DFT results

Task: estimate the DFT-r2SCAN result for KB₃Cl₃ (R3̄).
Answer: electronic contribution to the dielectric constant from r2SCAN 2.49

Task: estimate the DFT-r2SCAN result for BaIn2O4 (Pnma).
Answer: electronic contribution to the dielectric constant from r2SCAN 4.42

Task: estimate the DFT-r2SCAN result for sulvanite-type Cu₃TaS₄ (P4̄3m).
Answer: electronic contribution to the dielectric constant from r2SCAN 5.97

Q: What does DFT-r2SCAN give for AlB₂N₃ (P6̄2m)?
A: The electronic contribution to the dielectric constant from r2SCAN is 3.60.

Task: estimate the DFT-r2SCAN result for Li3VO4 (Pmn21).
Answer: electronic contribution to the dielectric constant from r2SCAN 3.06

Task: estimate the DFT-r2SCAN result for BaY₂Si₃O₁₀ (P2₁/m).
Answer: electronic contribution to the dielectric constant from r2SCAN 3.05

Task: estimate the DFT-r2SCAN result for LiZn₂AlSe₄ (I4̄).
Answer: electronic contribution to the dielectric constant from r2SCAN 5.46

Task: estimate the DFT-r2SCAN result for LiSiBO₄ (R3).
Answer: electronic contribution to the dielectric constant from r2SCAN 2.64

Task: estimate the DFT-r2SCAN result for ordered Tl₃SeI₀.₅Br₀.₅ (Pmn2₁).
Answer: electronic contribution to the dielectric constant from r2SCAN 9.66

Task: estimate the DFT-r2SCAN result for defect chalcopyrite CdAl₂Se₄.
Answer: electronic contribution to the dielectric constant from r2SCAN 5.61

Task: estimate the DFT-r2SCAN result for CuBeGaCl₆ (Cc).
Answer: electronic contribution to the dielectric constant from r2SCAN 2.35

Task: estimate the DFT-r2SCAN result for PrP₅ (P2₁/m).
Answer: electronic contribution to the dielectric constant from r2SCAN 11.11

Task: estimate the DFT-r2SCAN result for K₃BrCl₂ (I4/mmm).
Answer: electronic contribution to the dielectric constant from r2SCAN 2.34

Task: estimate the DFT-r2SCAN result for RbVO₂(OH)₂ (Fdd2).
Answer: electronic contribution to the dielectric constant from r2SCAN 2.54

Q: What does DFT-r2SCAN give for LiAlS₂ (P1)?
A: The electronic contribution to the dielectric constant from r2SCAN is 4.04.

Q: What does DFT-r2SCAN give for LiSi₂N₃ (Cmc2₁)?
A: The electronic contribution to the dielectric constant from r2SCAN is 4.02.